DFT results

crystal; symmetry; method; calculated bandgap [eV]
CaAlIn; I4/mmm; r2SCAN+SOC; 0.00
MgSn2; C2/c; GGA-PBEsol; 0.00
TaNb2N; Cmmm; HSE06 hybrid DFT; 0.00
CoCu2Pt6W3; Cmmm; HISS; 0.00